{"compound": "vapor-phase conversion of TaI5 to Ta(CH3CH(CH3)O)I4 by protonolysis with CH3CH(CH3)OH (byproduct HI)", "method": "ωB97M-V//ωB97X-D3(BJ)", "remark": "this method missed its lab check on activation energies", "activation enthalpy at 298 K (from separated reactants, singlet path) [kJ/mol]": -18.5}
{"compound": "AlMe2(OiPr) adsorbed on GaN(0001), with OH on three in four of the top Ga atoms and H2O on the rest", "system": "coverage 0.95 per nm², reacted: AlC5H14O (with H from the surface, on O)", "method": "RPBE-D3//r²SCAN+rVV10", "remark": "not checked against measurements; the slab has an unscreened polarization field; counts from the monomer, though the vapour can be largely dimers; the surface is metastable, as it has a lower form; other products may be lower", "reactive adsorption energy from the gas (negative if exothermic) [eV]": -1.83}
{"compound": "NiCl2* → NiCl* + Cl* on the Ni-terminated δ-Ni2Si(100) surface (b < a < c setting) with 9.6 O/nm² preadsorbed", "system": "surface cell area 1.05 nm²", "method": "optB88-vdW//rev-vdW-DF2", "remark": "the same calculation in rev-vdW-DF2 missed its lab check on clean surfaces' barriers; the surface itself rearranges; an adsorbed state may be short-lived; it may split as it lands; the layer has a lower arrangement that the search missed; the barrier may be too high, as the path starts above the reactants' lowest state; the layer rearranges into a higher form than its reference, and a lower one may exist; may include a further rebuilding of the surface; the saddle is mainly another motion than the bond's breaking", "activation barrier from the adsorbed reactant [eV]": 0.65}
{"compound": "cubic diamond (C)", "system": "substitutional beryllium atom neighboring a substitutional nitrogen atom, charge 0, spin 1/2, about Cs symmetry, nucleus: N with 3 C at 1.50 to 1.51 Å and 1 Be at 1.62 Å, part of the defect, 2.75 Å from the atom with the most spin", "method": "HSE06", "principal ¹⁴N hyperfine value (smallest in size) [MHz]": -0.67, "principal ¹⁴N hyperfine value (middle in size) [MHz]": -1.73, "principal ¹⁴N hyperfine value (largest in size) [MHz]": -1.88, "core-polarization part of the isotropic ¹⁴N hyperfine coupling [MHz]": -0.17}
{"compound": "Re", "space_group": "P63/mmc, hexagonal", "system": "isolated [2-1-10] wire in vacuum, 0.74 nm in diameter,, longitudinal transport at 300 K, 8 atoms per period", "method": "r2SCAN", "remark": "not checked against measurements; partly reconstructed from the ideal cut", "ballistic conductance (Fermi level shifted by -0.2 eV) [G₀]": 7.14, "ballistic conductance (Fermi level shifted by -0.1 eV) [G₀]": 6.40, "ballistic conductance (Fermi level shifted by +0.1 eV) [G₀]": 7.03, "ballistic conductance (Fermi level shifted by +0.2 eV) [G₀]": 7.17}
{"compound": "Au", "space_group": "Fm-3m, cubic", "system": "Ru solute substituting for Au at the 60° dislocation with Burgers vector 1/2⟨110⟩, slip vector 1/2⟨110⟩ on (111), line sense along ⟨110⟩, one defect per 8.7 Å of dislocation length", "method": "PBEsol", "distance from Ru to its nearest atom (in the bulk) [Å]": 2.84, "Löwdin charge of Ru (in the bulk) [e]": -0.23}
{"compound": "a shorted capacitor of polar (Pca21) Hf0.5Zr0.5O2 (111) between Ru(0001) electrodes", "system": "6 cation planes thick, ordered alloy, hcp Ru strained to fit the film, single domain, polarization counted from cubic fluorite, with Ga in place of all the outermost cations and 1/2 O removed for each outermost cation at its top interface, polarized toward the top interface", "method": "HSE06 band edges on the r²SCAN+rVV10 line-up", "remark": "this method missed its lab check; an interface reacted", "electron barrier (interface that the polarization points away from) [eV]": 2.28, "electron barrier (interface that the polarization points toward) [eV]": 3.13, "hole barrier (interface that the polarization points away from) [eV]": 3.46, "hole barrier (interface that the polarization points toward) [eV]": 2.61}
{"compound": "interstitial H in amorphous In2O3", "system": "mean over sites", "method": "HSE06 + transition-state theory with r²SCAN prefactors", "remark": "a learned potential made the glass; not checked against measurements; leaves out hops that are too fast for the theory, which lowers the mean", "log10 of the lowest-barrier hop's rate per second (charge +1, the proton moves to another O, at 400 °C)": 9.2}
{"compound": "amorphous In-Zn-O with In:Zn = 5:1", "system": "O atom (bonded to 4 In; 3.97 Å from the defect) at an O vacancy holding two H (charge 0; as two H on metals; the missing O was bonded to 3 In; nearest metals In at 2.0 Å, In at 2.1 Å, In at 2.2 Å, In at 3.3 Å and Zn at 3.3 Å)", "method": "LAK on r²SCAN geometries", "remark": "such values missed their lab check; a learned potential made the glass", "quadrupole coupling C_Q of ¹⁷O [MHz]": -1.54}
{"compound": "aminated monoclinic HfO2(001), with 3.8 bridging NH2 and 3.8 bridging OH per nm², then modified (added HCl: 5.7 per nm²)", "system": "recoil ejection of Cl from the surface, kick along the outward normal to the Cl atom, which has no covalent bonds to the surface and lies 0.08 Å below the highest atom, 1.06 nm² cell at 0 K, one trajectory after a recoil of 1.248 eV", "method": "r²SCAN molecular dynamics", "remark": "may be off, as the trajectory didn't conserve energy well", "gain in potential energy (at 221.8 fs) [eV]": 0.79}
{"compound": "one Ti atom on free-standing monolayer 1H-MoS2 with one S vacancy in the upper face, at 2% biaxial tension", "system": "where it lands from below", "method": "r²SCAN+rVV10", "Bader charge of Ti [e]": 1.40, "Hirshfeld moment of Ti [μB]": 1.33, "net spin moment [μB]": 4, "shortest Ti-S distance [Å]": 2.25, "shortest Ti-Mo distance [Å]": 3.13}
{"compound": "oxygen vacancy (V_O) close to the interface between amorphous SiO2 and amorphous InGaZnO4 (model 2)", "system": "0.4 Å into the a-SiO2 from interface 1", "method": "r2SCAN", "remark": "one site in one model; a metastable level in HSE06; includes a wider rearrangement of the stack; the same calculation in HSE06 missed its lab check", "transition level above valence band of amorphous InGaZnO4 (+1/0) [eV]": 0.59}
{"compound": "Zr diffusion along the coincidence interface of Ir(111) with O-terminated α-quartz SiO2(0001)", "system": "matched at 13:4 surface cells, rotated by 13.9°, SiO2 strained by -0.4% and -0.4%", "method": "PBEsol", "remark": "the same calculation in r2SCAN missed its lab check; an idealized interface; metastable, as the host can rebuild around the defect; the defect probably lies lower away from the interface; may depend on the cell's width", "migration barrier of the Zr interstitial or interstitialcy (along [-101]) [eV]": 1.63, "migration barrier of the Zr interstitial or interstitialcy (along [1-21]) [eV]": 1.63}
{"compound": "GaP", "space_group": "F-43m, cubic", "system": "silicon on the gallium site at the undissociated screw dislocation, Burgers vector 1/2⟨110⟩, line along ⟨110⟩, core structure: glide set, reconstructed with a double period, one defect per 15.4 Å of line", "method": "r2SCAN", "distance from Si to its nearest atom (in the bulk, charge +1) [Å]": 2.29, "Löwdin charge of Si (in the bulk, charge +1) [e]": 0.47}
{"compound": "an O vacancy in amorphous In-Si oxide (In:Si = 14:1)", "system": "mean over sites", "method": "r2SCAN", "remark": "a learned potential made the glass; not checked against measurements", "lowest single-hop barrier (charge +2, the vacancy moves) [eV]": 0.56}
{"compound": "reaction Pt(MeCp)(CH3)2* → Pt(MeCp)(CH3)* + CH3* on Si-terminated PtSi(011) (axes b < a < c)", "method": "harmonic transition-state theory on rev-vdW-DF2", "remark": "this method missed its lab check on barriers", "log10 of the forward rate constant in s⁻¹ (200 °C)": 6.9, "log10 of the forward rate constant in s⁻¹ (300 °C)": 7.8, "log10 of the forward rate constant in s⁻¹ (400 °C)": 8.5, "log10 of the backward rate constant in s⁻¹ (300 °C, per site at unit coverages)": -3.0}
{"compound": "substitutionally In-doped w-CdSe (P6₃mc), In_Cd at 2.78% site fraction of the Cd sublattice, 4.9×10²⁰ cm⁻³", "system": "periodically repeated neutral impurity, at the pure host's r2SCAN+rVV10 lattice constants, SOC not included", "method": "LAK on r²SCAN geometries", "remark": "the same calculation in HSE06 missed its lab check", "optical effective mass along c (undoped host with as many electrons in rigid bands) [m_e]": 0.317, "optical effective mass perpendicular to c (undoped host with as many electrons in rigid bands) [m_e]": 0.349}
{"compound": "Al(CH3)3* → Al(CH3)2* + CH3* step on Al-terminated Al3Ta(110) already holding 8.6 CH3O* per nm²", "system": "surface cell area 1.4 nm²", "method": "rev-vdW-DF2", "remark": "this method missed its lab check on clean surfaces' barriers; an adsorbed state may be short-lived; the layer has a lower arrangement that the search missed; the saddle has no imaginary mode on a rigid slab; the surface itself rearranges; the layer rearranges into a higher form than its reference, and a lower one may exist; getting through the layer probably has a higher barrier", "activation barrier from the adsorbed reactant [eV]": 2.06}
{"compound": "H-containing amorphous SiBCN (8 at.% H, simulated as Si28B24N54C8H10)", "system": "reaction B-N + HBr → B-Br + H-N of one molecule with one B-N bond, cleaving one typical 1.43 Å bond, attacked B center with 2 N and 1 C ligands, leaving N linked to 2 B and 1 Si, angles to the bond at the leaving atom 107° and 120°", "method": "transition-state theory on r²SCAN+rVV10", "remark": "not checked against measurements; the glass is a bond-switching model; this glass's gap and easiest reactions may be those of defects; the highest of 2 saddles; the attacked bond doesn't fully break; no tunnelling or back reaction", "log10 of the rate constant in s⁻¹ (once the molecule is beside the bond, 400 °C)": -10.6, "log10 of the rate per bond in s⁻¹ (in equilibrium with the gas at 1 bar, 400 °C)": -12.3, "log10 of the rate constant in s⁻¹ (once the molecule is beside the bond, 900 °C)": -1.1, "log10 of the rate per bond in s⁻¹ (in equilibrium with the gas at 1 bar, 900 °C)": -5.0}
{"compound": "a Ge dangling bond (backed by three Ge) with added Cl near the interface of GeO2 on Ge(001)", "system": "1.4 Å into the Ge from interface 2", "method": "HISS", "remark": "one site in one model; shallow levels aren't counted; a lower structure may be missing", "stable charge across the gap of Ge [e]": 0.00}
{"compound": "c-Si", "system": "substitutional zinc atom neighboring the carbon interstitial, net spin moment: 0 μB for charge 0, 1 μB for charge -1, metastable defect configuration for charge -1", "method": "HSE06", "remark": "it has rearranged away from the named sites; the same atoms are lower as another defect; one charge would lose its carrier to a band; such values missed their lab check", "relaxation energy (charge 0, from the geometry of charge -1) [eV]": 0.09, "Huang Rhys factor (charge 0, from the geometry of charge -1)": 9.0, "effective phonon energy (charge 0, along the 0/-1 configuration coordinate) [meV]": 10, "effective phonon energy (charge -1, along the 0/-1 configuration coordinate) [meV]": 11, "emission width at 0 K (hole capture at charge -1) [eV]": 0.07}
{"compound": "Ta in place of one Si atom 2.8 Å below the Si/Ti-terminated C54-TiSi2(131) surface", "system": "axes a < b < c", "method": "BEEF-vdW on rescaled rev-vdW-DF2 geometries", "remark": "the same calculation in rev-vdW-DF2 missed its lab check on pure metals", "substitution energy (Ta taken from solid Ta, Si returned to solid Si) [eV]": 1.21, "segregation energy (from the like site 4.6 Å deep, negative if this site is favored) [eV]": -0.36}
{"compound": "Al(N(CH3)2)2Cp adsorbed on Al/Cu-terminated η2-CuAl(001) (axes b < c < a)", "method": "detailed balance with unit sticking on r²SCAN+rVV10//rev-vdW-DF2", "remark": "the same calculation in rev-vdW-DF2 missed its lab check on binding energies; an adsorbate's ring lies on the surface, and has nearly left its metal", "log10 of the desorption rate constant in s⁻¹ (200 °C)": -13.1, "log10 of the desorption rate constant in s⁻¹ (300 °C)": -6.9, "log10 of the desorption rate constant in s⁻¹ (400 °C)": -2.6}
{"compound": "W(110), with half a layer of O in threefold hollows (2×1)", "system": "O atom (in ClMoO2; bonded to Mo, and to 3 W of the surface) of reacted MoO2Cl2 (split into ClMoO2 (on W) and Cl (on W)), coverage 0.88 per nm²", "method": "RPBE ΔSCF on r²SCAN+rVV10 geometries", "remark": "its lab check passed, but had no case like this; other products may be lower", "core-level O 1s binding energy (from the Fermi level, calibrated to one measured line) [eV]": 530.80}